Calculations on ordered Sn0.125Si0.375Ge0.5 in P-43m with PET-MAD-S 1.6 (machine-learned potential) yield an excess enthalpy over a mechanical mixture of F-43m SiGe and F-43m SnGe of 42.26 meV/atom.
Calculations on ordered Sn0.25Si0.25Ge0.5 in P-4m2 with SCAN yield an excess enthalpy over a mechanical mixture of F-43m SiGe and F-43m SnGe of 49.19 meV/atom.
Calculations on Sn3SiGe4 in P-43m with PET-OMat-S (machine-learned potential) yield an excess enthalpy over a mechanical mixture of F-43m SiGe and F-43m SnGe of 31.17 meV/atom.